First-principles data

W(110), with half a layer of O in threefold hollows (2×1), MoOCl4 adsorbed, 1.13 nm² cell; r²SCAN+rVV10 (remark: not checked against measurements; a structure isn't fully relaxed; includes a rearrangement of the surface); molecular adsorption energy, E(surface + molecule) − E(surface) − E(molecule): -2.95 eV